Computed values

With r2SCAN+rVV10, we obtain for ordered KTa0.5Nb0.5Te2 [P-6m2] a net magnetic moment μ of 0.00 μB/atom. Calculations on the (0001) facet of Li2Ta2Mo3Si2N10 [R3m] with PBEsol yield a surface energy γ of 0.01 J/m2. With r2SCAN+rVV10, we obtain for indium orthoniobate [P2/c] a net magnetic moment μ of 0.00 μB/atom. Calculations on the (110) facet of La2Th2Ge3 (lanthanum thorium germanide) [I213] with r²SCAN yield a surface energy γ of 1.11 J/m2. Calculations on a neutral V_N center in Be3TaN3 (beryllium tantalum nitride) [P-6m2] with r²SCAN yield a net moment change per monovacancy (ΔM_vac) of 1 Bohr magnetons. Calculations on Cu2MgSiS4 [I-4] with the study of doping limits (r2SCAN, against HSE06's band edges) yield a p-type pinning level E_pin − E_VBM of 0.45 eV and an n-type doping limit below the CBM of 1.90 eV. With the study of adsorption in HSE06+D4 (starting from r2SCAN's structures), we obtain for the (110) surface of Y3FeO6 [Cmc21] (slab: large) a HSE06+D4 adsorption energy of hydrogen of -0.29 eV. With r2SCAN+rVV10, we obtain for Ca4Be3(SeO4)F12 [P-4m2] an E_f of -3.41 eV per atom. Calculations on Ca4Ta2O9 (calcium tantalum oxide) [P21/c] with r²SCAN yield a bulk modulus K of 141 GPa. With r²SCAN, we obtain for the (001) facet of Ru-Ir-Ga-Sn compound RuIr2Ga4Sn [P-4n2] a surface energy γ of 1.61 J/m2. Calculations on GaSiTe [R-3m] with r2SCAN+rVV10 yield a density of 4.69 g/cm3, a decomposition energy ΔE_d (compound minus competing phases) of 25 meV/atom and an E_coh per atom of 3.70 eV per atom. Calculations on TlZn2Cl5 (thallium zinc chloride) [Fd-3m] with r2SCAN+rVV10 yield an E_f of -1.38 eV per atom.